## CuZnP (R3m)
DFT-r2SCAN results
elastic constant C<sub>11</sub>: 184 GPa
elastic constant C<sub>12</sub>: 82.8 GPa
elastic constant C<sub>13</sub>: 47.2 GPa
elastic constant C<sub>33</sub>: 119 GPa
elastic constant C<sub>44</sub>: 13.3 GPa
elastic constant C<sub>14</sub>: -8.5 GPa

## ordered La<sub>3</sub>SbTe<sub>1.5</sub>Se<sub>0.5</sub> (C2/m)
r2SCAN+rVV10 results
La 5d electron count per atom (filled states): 2.1
band center ε_5d − E<sub>F</sub> of occupied La states: -2.96 eV
La 4f electron count per atom (filled states): 0.2
band center ε_4f − E<sub>F</sub> of occupied La states: -2.06 eV
Sb 5s electron count per atom (filled states): 1.5
band center ε_5s − E<sub>F</sub> of occupied Sb states: -9.36 eV